According to PBEsol, HfO₂ defect structure 469900 (monoclinic, atoms added: 1 C + 1 F + 3 H, atoms removed: 1 O) has an energy relative to the starting structure of -3.15 eV.

According to PBEsol, Si: the Si(001) surface with 1 P and 1 H added, structure e2c523 has an energy relative to the starting structure of -0.71 eV.

According to r2SCAN, SiO2: α-quartz with 2 O removed, structure 2c0060 has an energy relative to the starting structure of -0.06 eV.

According to r2SCAN, GaN: GaN with 1 C and 3 F added, in charge state −1, structure d5d169 has an energy relative to the starting structure of -2.04 eV.